Computed values

| Compound | Case | Theory | Remark | ¹⁷O C_Q [MHz] |
|---|---|---|---|---|
| amorphous InGaZnO4 generated with a cooling rate of 3 K/ps | O atom (bonded to 3 In and 1 Ga; 2.82 Å from the defect) at an O vacancy (charge 0; the missing O was bonded to 3 In and 1 Zn; nearest metals Zn at 1.7 Å, In at 1.8 Å, In at 2.6 Å, In at 3.1 Å and In at 3.3 Å) | LAK on r2SCAN geometries | such values missed their lab check; a learned potential made the glass | -3.51 |